Computed values

At the r²SCAN + one-dimensional multiphonon theory with HSE06 coupling level, a pair made of B on the Si site and C on the Si site in β-Si<sub>3</sub>N<sub>4</sub> (net spin 1 μB at charge 0 and 0 μB at charge -1, in a metastable form at charge -1) (remark: the pair isn't bound at some charges; from an extrapolated curve; near or past the s-wave limit, so it only shows fast capture; such values missed their lab check badly, and real capture can be far faster) shows a direct multiphonon capture cross-section at 300 K (hole capture at charge -1) of 1.5e-13 cm². At the HSE level, Tc on the Ti site in rutile TiO<sub>2</sub> (charge -2, spin 3/2, about Cs symmetry, nucleus: Ti with 6 O at 2.00 to 2.03 Å, 3.58 Å from the atom with the most spin) (remark: this charge is never the stable one) shows a net spin on the atom (in its Voronoi cell) of 0.729 electrons, a net s spin on the atom (in its PAW sphere) of 0.007 electrons, a net p spin on the atom (in its PAW sphere) of 0.007 electrons and a net d spin on the atom (in its PAW sphere) of 0.709 electrons. According to PBEsol ΔSCF on r²SCAN geometries, Te on As's site next to a vacancy of Ga in zinc-blende GaAs (F-43m) (charge -2, atom: Ga with 3 As at 2.44 to 2.45 Å and 1 Te at 2.63 Å, 2.6 Å from the defect) (remark: such values missed their lab check, which had only other elements; one k-point can split like atoms by about 0.3 eV) has a core-level Ga 2p binding-energy shift (relative to the perfect crystal) of -0.30 eV. At the ωB97X-D3(BJ) level, gaseous Ta(GeH2I)I4 shows a dipole moment of 1.38 D.